Formula; Symmetry; Case; Functional; Result
(001)-oriented Tl2ThTe3 surface; C2/m, No. 12; -; r²SCAN+rVV10; ionization energy 4.41 eV
tolovkite (IrSbS); P2_13, No. 198; -; r2SCAN; "shear modulus 97 GPa; Young's modulus 240 GPa"
L12 Ni3Ge; -; double counting: fixed, bands: r2scan, kelvin: 600; r²SCAN+DMFT at 600 K with a fixed double counting; magnetic ions' share of the states at the poorer edge of the gap by DMFT, taken as 0 if there is no gap or a wide band sets it 0.00 %
ZrSi2O6; C2/c, No. 15; -; r²SCAN, harmonic; "lowest optical phonon at Γ (negative if imaginary) by r2SCAN 96 cm⁻¹; highest phonon at Γ without the LO shift by r2SCAN 1110 cm⁻¹; lowest phonon among the waves that double the cell (negative if imaginary) by r2SCAN 53 cm⁻¹; most imaginary phonon (negative, or 0 if there is none) by r2SCAN 0 cm⁻¹; top of the phonon spectrum by r2SCAN 1187 cm⁻¹; mean phonon frequency by r2SCAN 499 cm⁻¹"